Computed values

## BiF3 (bismuth fluoride) (Cmcm), (001) facet, 10.9 Å thick film
r2SCAN results
surface formation energy: 0.40 J m-2

## V2IrTe6 (vanadium iridium telluride) (C2/m), (100) facet, 9.6 Å thick film
HSE06 results
computed energy gap: 0.00 eV

## BaIr8P4 (I4/m), (110) surface, 14.6 Å film
r2SCAN+SOC results
E_vac − EF: 5.18 eV

## Sr-Ni-Pt-Ga compound Sr2NiPt5Ga8 (I4/mmm), two dopants in close proximity
HISS results
remark: doubtful
average DOS within approximately ±0.4 eV of the Fermi level: 0.309 states/eV per atom